Calculated properties

monoclinic Ta3Fe3Co5Sn in No. 8 by DFT-PBEsol → magnetic moment 0.6 μB per atom
Y2Sb, (001) film, thickness ≈ 8 Å, Sc substituted for the outermost Y by DFT-r2SCAN → work function 2.9 eV
monoclinic Zr2TiGa2 in No. 12, point defect Ta_{Ti}, substitution level 1/7 by vdW-DF-cx (remark: doubtful: it includes the strain energy of another functional's geometry) → substitution energy 0.5 eV
monoclinic V2CdBr6 in No. 12, sheet, 1 layer thick by r²SCAN+D3(BJ)-ATM (remark: not the ground state) → largest spin moment on one atom 2.709 μB
orthorhombic ZrTiPt2Si2 in No. 26, point defect Cu_{Pt} (next to 2 Pt, 4 Si, 4 Ti and 2 Zr), substitution level 1/8 by DFT-r2SCAN → density of states within about 0.4 eV of the Fermi level 0.398 states/eV per atom
monoclinic Hf2SnSSe5 in No. 8, sheet, 1 layer thick by HSE06+BSE → binding energy of the lowest direct exciton 0.436 eV, energy of the lowest bright exciton 1.040 eV
tetragonal Ca2Pt3AuGe4 in No. 115, point defect B_{i}×, 30-atom host supercell by DFT-PBEsol → density of states within about 0.4 eV of the Fermi level 0.422 states/eV per atom
monoclinic Pd5Sn in No. 12 by WC → density of states within about 0.2 eV of the Fermi level 0.747 states/eV per atom